Calculated properties

potassium hydrogen fluoride (KHF2) (space group Pa-3)
functional: r²SCAN+rVV10
min. optical phonon freq. (Γ point): 31 1/cm
ω_max(Γ) with LO–TO splitting: 1647 1/cm